Simulation summary

compound	case	theory	remark	Hf 4f7/2 binding energy (referenced to the vacuum level of the adsorbate-free surface, calibrated to one measured line) [eV]
hydroxylated monoclinic HfO2(001) surface (7.6 bridging OH/nm²)	surface Hf atom (bonded to 6 O, and to 2 F of the adsorbate; 1.3 Å below the adsorbate-free surface's top heavy atom) beside reacted XeF2 (split into Xe (with no bond to the surface) and 2 × F (on Hf)), surface coverage 0.95 nm⁻²	HSE06 ΔSCF on r²SCAN+rVV10 geometries	its lab check passed, but had no case like this; its calibration, in a metal, may not carry over; other products may be lower; less sure for a transition metal in a compound	21.88